Calculated properties

[LAK with a full core hole on r2SCAN geometries] amorphous In-Ga-Zn oxide (In:Ga:Zn = 4:2:3), O atom (neighbours Ga at 1.83 Å (which has 4 O), In at 2.11 Å (5 O), In at 2.14 Å (5 O)), defect-free, quenched sample 2, 1 eV broadening, energy scale calibrated to ZnO's measured peak (remark: not checked against measurements; a learned potential made the glass): O K-edge XAS peak cross-section (1st of 2 peaks) = 0.86 Mb, O K-edge absorption cross section at the 2nd of 2 peaks = 0.82 Mb
[LAK with a full core hole on r2SCAN geometries] amorphous InGaZnO4 generated with a cooling rate of 3 K/ps, O atom (neighbours Ga at 1.80 Å (which has 4 O), Zn at 1.96 Å (4 O), In at 2.16 Å (5 O)), non-defective cell, melt-quench realization 1, spectrum broadened by 1 eV, photon energies calibrated using the experimental ZnO peak (remark: not checked against measurements; a learned potential made the glass): O K-edge XAS peak cross-section (1st of 6 peaks) = 0.83 Mb, O K-edge absorption cross section at the 2nd of 6 peaks = 0.84 Mb, O K-edge XANES peak cross-section (peak 3 of 6) = 0.82 Mb, O K-edge absorption cross section at the 4th of 6 peaks = 0.43 Mb, O K-edge absorption cross section at the 5th of 6 peaks = 0.44 Mb, O K-edge absorption cross section at the 6th of 6 peaks = 0.45 Mb